First-principles data

r2SCAN+rVV10 run on Al(110) slab, initially bare, with N surface coverage of 1.1 atoms per square nanometre, periodic surface cell, 0.90 nm² in area finished: back bonds broken per computational cell = 0.0
r2SCAN+rVV10 run on OH-terminated amorphous HfO2 (6.7 nm⁻² initially) after OH-to-F exchange of 5.0 nm⁻², periodic surface cell, 1.20 nm² in area (remark: a rebuilt layer, which a real surface needn't reach; one patch of a glass that a learned potential made) finished: back bonds broken per computational cell = 2